{"formula": "amorphous InGaZnO4 with a low mass density of 5.53 g cm⁻³", "case": "O atom (bonded to 1 Ga and 3 Zn at 1.86 to 2.08 Å), undefected host, quenched structure no. 5", "xc": "HSE06 on r²SCAN geometries", "remark": "such values missed their lab check; a learned potential made the glass; the sign means little, as η is near 1", "oxygen-17 quadrupolar coupling C_Q [MHz]": 2.59}